First-principles data

When Ba<sub>2</sub>N<sub>2</sub>Cl (C2/c) is calculated with r2SCAN+SOC, the electronic density of states near the Fermi level (within about 0.2 eV) is 0.434 states/eV per atom.